First-principles data

Calculations on a Zn atom (neighbours O at 1.90, 1.98, 1.99 and 2.16 Å; nearest metal Ga at 2.83 Å) in low-density non-crystalline InGaZnO₄ (mass density 4.75 g/cm³) (quenched, defect-free, sample ID 1) with r2SCAN (remark: not checked against measurements; a learned potential made the glass) yield an initial-state Zn 1s binding-energy shift (relative to its element's mean in the defect-free film) of -0.18 eV. With PBEsol on HSE06 geometries, we obtain for the (B_{Si}–C_{N}) defect complex in β-silicon nitride (charge +1, spin 1/2, on the N site with 3 Si at a mean 1.73 Å, about C1 symmetry, nucleus: N with 3 Si at 1.73 to 1.74 Å, 2.77 Å from the atom with the most spin) an isotropic ¹⁴N hyperfine coupling a of 8.44 MHz, an axial ¹⁴N hyperfine coupling b (A∥ = a + 2b) of 2.70 MHz, a quadrupole coupling eQVzz/h of ¹⁴N of -1.98 MHz and a net spin on the atom (in its Voronoi cell) of 0.052 electrons. Calculations on EtOH adsorbed on α-cristobalite SiO2(101) with 4.9 Si-CH3 per nm² (molecularly adsorbed at 0.61 per nm²) with CCSD(T)-corrected RPA+rSE//r2SCAN+rVV10 (remark: not checked against measurements) yield an adsorption energy (negative if bound) of -0.37 eV. With PBEsol on r2SCAN+rVV10 geometries, we obtain for a free-standing (101) slab of tetragonal (P42/nmc) HfO₂ with 5 cation layers (indexing cell 3.6 Å × 3.6 Å × 5.2 Å, H₂O uptake of 3 per 45 Å² per side) (remark: not checked against measurements; it may have no barrier to the lower form; sensitive to the arrangement of H; only metastable) a magnitude of the difference between its faces' vacuum levels of 0.00 eV. Calculations on Mn impurity at the bcc Mo Σ5 (310)[001] symmetric tilt GB (Mo-site substitution, solute areal density 3.19 nm⁻²) with PBEsol + Landauer transport (remark: the same calculation in r2SCAN missed its lab check on pure metals' clean boundaries; the functionals differ widely on the added resistance; what a magnetic solute adds depends strongly on the functional; the functionals differ on the solute's moment; may not be converged) yield a specific resistance of one spin channel alone (spin up) of 1.55 fΩ m² and a specific resistance of one spin channel alone (spin down) of 1.29 fΩ m². Calculations on the (Ge_{Al}–V_{Al}) defect complex in wurtzite aluminum nitride (at the global minimum of its migration energy profile) with r2SCAN (remark: a rival form or path lies close; not checked against measurements) yield a lowest principal value of the elastic dipole (positive if it expands the crystal) (charge -2, Fermi level at the valence band top) of -7.7 eV, a middle principal value of the elastic dipole (positive if it expands the crystal) (charge -2, Fermi level at the valence band top) of 16.1 eV and a highest principal value of the elastic dipole (positive if it expands the crystal) (charge -2, Fermi level at the valence band top) of 16.3 eV. Calculations on the gas-phase reaction BMe2(nBu) → BHMe2 + C4H8 (C4H8: 1-butene) with PBE0-D3(BJ) yield a magnitude of the transition state's imaginary frequency of 78 cm-1, a C-H distance in the transition state (breaking bond) of 2.200 Å, a B-C distance in the transition state (breaking bond) of 2.117 Å and a B-H distance in the transition state (forming bond) of 1.214 Å. With PBEsol, we obtain for a 2-atom iron nucleus on the surface of monolayer MoS₂ (lowest-energy isomer identified, without surface reaction) (remark: the same calculation in r2SCAN+rVV10 missed its lab check; rests on an intact structure that is metastable against reacting with the surface; a cluster changed between flat and heaped in this method) a binding energy per atom against isolated adatoms (positive if bound) of 0.32 eV, an energy to detach one atom as an isolated adatom of 0.64 eV, an energy per atom relative to the bulk metal of 2.46 eV and a binding energy per atom against free atoms (positive if bound) of 3.19 eV.